crystal	symmetry	system	method	density of states within about 0.2 eV of the Fermi level [states/eV per atom]	spin polarisation near the Fermi level [%]	largest spin moment on one atom [μB]	energy relative to the unstrained cell [meV/atom]	uniaxial stress, positive in tension [GPa]
Co3 Ni3 Pt1 W1	P-4m2, no. 115	uniaxial ε_[110] = +2%, ε<sub>⊥</sub> = 0	r²SCAN	0.754	-20.46	1.739	4.551	6.331